Calculated properties

## Zr2Al3 [Fdd2]
DFT (PBEsol) results
density of states within about 0.2 eV of the Fermi level: 0.571 states/eV per atom

## SrHgIn3 [I4mm], lattice fixed to that of SrCuIn3
HSEsol results
density of states within about 0.2 eV of the Fermi level: 0.210 states/eV per atom

## TiNiPtCu [Pmmm], at p = 6 GPa
r2SCAN+SOC results
density of states within about 0.2 eV of the Fermi level: 0.983 states/eV per atom
mean Fermi velocity: 2.183 10⁵ m/s

## Co2Pd6Ni [Fmmm]
DFT (r2SCAN) results
density of states within about 0.2 eV of the Fermi level: 0.789 states/eV per atom
spin polarisation near the Fermi level: -59.39 %
largest spin moment on one atom: 2.240 μB

## BaIn6Sn2 [P4/mmm]
HSE03+SOC results
remark: doubtful
density of states within about 0.2 eV of the Fermi level: 0.599 states/eV per atom

## HfTa4C3N [Cm], -0.5% uniaxial strain along [100]
DFT (r2SCAN) results
density of states within about 0.2 eV of the Fermi level: 0.408 states/eV per atom
energy relative to the unstrained cell: 0.411 meV/atom
uniaxial stress, positive in tension: -1.939 GPa

## RuFe2AlC [P4/mmm]
PBEsol+SOC results
density of states within about 0.2 eV of the Fermi level: 0.906 states/eV per atom
largest spin moment on one atom: 1.468 μB
largest orbital moment on one atom, in size: 0.027 μB

## MoCo3SiGe3 [P1]
DFT (r2SCAN) results
density of states within about 0.2 eV of the Fermi level: 0.762 states/eV per atom

## IrAg7 [Fm-3m], at p = 6 GPa
optB86b-vdW results
density of states within about 0.2 eV of the Fermi level: 0.401 states/eV per atom

## LaPtAuPb2 [P4/nmm]
DFT (PBEsol) results
density of states within about 0.2 eV of the Fermi level: 0.433 states/eV per atom

## W3Mo4 [I4/mmm]
optPBE-vdW results
remark: doubtful
density of states within about 0.2 eV of the Fermi level: 0.534 states/eV per atom

## UFeGa [P-62m]
PBEsol+SOC results
density of states within about 0.2 eV of the Fermi level: 1.707 states/eV per atom
largest spin moment on one atom: 0.527 μB
largest orbital moment on one atom, in size: 0.466 μB